Computed values

| compound | space group | system | functional | remark | result |
|---|---|---|---|---|---|
| CdSnS2 | C2/m | under biaxial strain of +2.4% in the (001) plane | CHGNet 0.3.0 (machine-learned potential) | - | E_strain 3.454 meV per atom; mean in-plane normal stress in the tension-positive convention 0.734 GPa |
| In3Au6BiSb2 | P1 | - | mBEEF | doubtful: it includes the strain energy of another functional's geometry | E_f -0.2 eV per atom |
| ZnInGaSnN4 | Pm | - | HISS+SOC | - | volume per atom 13 Å^3/atom |
| AgInGeTe2S2 | C2 | - | PET-OMat-S (machine-learned potential) | - | volume per atom 30 Å^3/atom |
| CaCdSe2 | P4/mmm | using the CaMgSe2 cell parameters | PBEsol | - | DOS near EF (about ±0.2 eV) 0.144 states/eV per atom; mean magnitude of the group velocity on the Fermi surface 3.493 10⁵ m/s |
| Rb4Al3GaSi2Ge2 | Imm2 | - | PET-MAD-S 1.6 (machine-learned potential) | - | E_f -0.2 eV per atom |
| Sc2MoAlGa2 | C2/m | - | r2SCAN | - | density ρ 5.532 g/cm³; average nearest-neighbor distance ⟨dNN⟩ 2.783 Å; unit cell dimension a 9.169 Å; lattice constant b 5.324 Å; c-axis lattice parameter 5.296 Å; ∠(a, c) of the conventional cell 125.1 deg |
| CsKRb2Mg4Sb4 | I4mm | - | vdW-DF3-opt1 | - | directionally averaged hole effective mass (harmonic mean) 0.506 m0; energy relative to the composition-weighted average of CsRbMg2Sb2 and KRbMg2Sb2 in their P4mm forms 1.626 meV per atom |
| Au2CdSiS4 | Pmn21 | using the Au2ZnSiS4 cell parameters | HSE06 | - | computed energy gap 2.3 eV |
| Ga4Pb | I4/m | - | r²SCAN+rVV10 | doubtful | DOS near EF (about ±0.2 eV) 0.387 states/eV per atom |
| La3In2Ga | P-3m1 | +1.5% uniaxial deformation along [11-20] | r²SCAN+D3(BJ) | - | volume per atom 29 Å^3/atom |
| KSiO2H | Cmcm | - | HSE06 | - | computed minimum vertical band gap 6.092 eV |